Computed values

amorphous InGaZnO4, Ga atom (bonded to 4 O at 1.81 to 1.85 Å), defect-free, quenched sample 7 by LAK on r2SCAN geometries (remark: such values missed their lab check; a learned potential made the glass) => C_Q (e²qQ/h) of ⁷¹Ga -15.7 MHz
amorphous Ga$_2$O$_3$ (a-Ga$_2$O$_3$), Ga atom (bonded to 4 O at 1.80 to 1.94 Å), quenched structure 1, no defects by r2SCAN with semicore states (remark: such values missed their lab check; a learned potential made the glass) => C_Q (e²qQ/h) of ⁷¹Ga -14.2 MHz